First-principles data

* CaC₆ [P6/mmm, #191]: PBEsol with the coupling to phonons electronic heat capacity coefficient γel 7.73 mJ/(mol K²)
* HfFeRu2 [Fm-3m]: r²SCAN enthalpy of formation -0.35 eV per atom
* Cs2TiGe3O9 [P-6c2], gap: G0W0: the Bethe-Salpeter equation (on r2SCAN's bands, from G0W0's gap) calculated optical gap (first bright exciton, based on the G₀W₀ band gap) 4.11 eV
* LaGaSi [P-6m2, #187]: r²SCAN ρ 5.83 g/cm3, E_hull (compound itself excluded from the hull) 13 meV atom⁻¹, cohesive energy of the solid 4.61 eV per atom, DOS(EF) 0.24 per eV per atom
* Ti₂B₂N [R-3m, #166]: r²SCAN calculated band gap Eg 0.00 eV
* CaSnF₆ [R-3, #148]: r²SCAN ε∞ 1.92, lowest optical phonon frequency at Γ 71 cm^-1, highest zone-centre vibrational frequency including the LO shift 637 cm^-1
* cubic rubidium perchlorate [F-43m, #216]: r²SCAN total magnetic moment per atom 0.00 μB/atom
* KTl₃F₄ [P4mm, #99]: vdW-DF-cx enthalpy of formation -1.97 eV per atom